{"compound": "Ca16CuSi7O32", "space_group": "P1", "method": "r2SCAN meta-GGA", "formation enthalpy [eV per atom]": -3.1}
{"compound": "Cu3NbTe4", "space_group": "No. 121", "method": "r2SCAN meta-GGA", "formation enthalpy [eV per atom]": -0.1}
{"compound": "Na2AuBi", "space_group": "No. 63", "method": "r2SCAN meta-GGA", "formation enthalpy [eV per atom]": -0.5}
{"compound": "TaMoTe4", "space_group": "No. 31", "method": "r²SCAN+rVV10", "formation enthalpy [eV per atom]": -0.4}
{"compound": "BaAg3Zn2", "space_group": "No. 191", "method": "r²SCAN+rVV10", "formation enthalpy [eV per atom]": -0.2}
{"compound": "Ba7FeTi20O36", "space_group": "No. 8", "method": "r²SCAN+U", "formation enthalpy [eV per atom]": -3.0}
{"compound": "Sc5SbSe4", "space_group": "No. 71", "method": "r2SCAN meta-GGA", "formation enthalpy [eV per atom]": -1.7}
{"compound": "CoOs2B2", "space_group": "P4/mbm", "method": "r2SCAN meta-GGA", "formation enthalpy [eV per atom]": 0.0}
{"compound": "ordered Hg0.25Zn0.75Se", "space_group": "No. 31", "method": "HSEsol", "formation enthalpy [eV per atom]": -0.7}
{"compound": "BaCaSn", "space_group": "No. 62", "method": "r²SCAN+rVV10", "formation enthalpy [eV per atom]": -0.8}
{"compound": "Sr3Se2O9", "space_group": "No. 194", "method": "r2SCAN meta-GGA", "formation enthalpy [eV per atom]": -1.9}
{"compound": "Mg2CdTeSe2", "space_group": "No. 36", "method": "HSEsol", "formation enthalpy [eV per atom]": -1.1}
{"compound": "Cu2Ga2Te3S", "space_group": "C2", "method": "r2SCAN meta-GGA", "formation enthalpy [eV per atom]": -0.4}
{"compound": "Pd3Ge2", "space_group": "Cmcm", "method": "r2SCAN meta-GGA", "formation enthalpy [eV per atom]": -0.4}
{"compound": "CaHf2P3", "space_group": "No. 194", "method": "r2SCAN meta-GGA", "formation enthalpy [eV per atom]": -1.4}
{"compound": "La2CoC", "space_group": "No. 71", "method": "r²SCAN+rVV10", "formation enthalpy [eV per atom]": -0.2}